Calculated properties

Ga5P2Sb3 (R3m), (11-20) surface, 8.3 Å film by r2SCAN -> CBM depth below vacuum 4.0 eV
H3HgP (P2_1/m), free-standing 2D crystal, 2-layer-thick film by rVV10 -> CBM depth below vacuum 3.4 eV
Ga6Te5Se (Cm), sheet, 2 layers by rVV10 (remark: doubtful) -> CBM depth below vacuum 4.1 eV
KPZn, (11-20)-oriented slab, thickness ~8 Å, Rb replacing the outermost K atoms by LDA -> CBM depth below vacuum 2.4 eV
CuInS2 (Pnma), (010) face, 9.5 Å thin film by PBEsol -> CBM depth below vacuum 4.7 eV; vs observed: CuInS2 (chalcopyrite, I-42d): electron affinity = 4.04 eV
O3PbTi (C2/m), (010) face, 7.6 Å thin film by r²SCAN+rVV10 -> CBM depth below vacuum 2.5 eV
Y2Se3 (R-3c), (10-11) surface, 5.9 Å film by PBEsol -> CBM depth below vacuum 3.9 eV
Si3Sn (Pmmn), (100) face, 12.1 Å layer with hydrogen surface passivation by MS-B86bl -> CBM depth below vacuum 3.4 eV
B2O9S2, neutral B vacancy (V_{B}) in a sheet, 52 atoms per supercell by HSE06 (remark: doubtful) -> CBM depth below vacuum 9.1 eV
GeTe2, (001)-oriented slab, thickness ~12 Å, S replacing the outermost Te atoms by PBEsol -> CBM depth below vacuum 4.8 eV
In3Ga2P4Sb (Cm), (010) surface, 8.2 Å film by TM -> CBM depth below vacuum 3.9 eV
Na3Ba3PBi2 (P-62m), (10-10) surface, 7.2 Å film by HISS -> CBM depth below vacuum 2.7 eV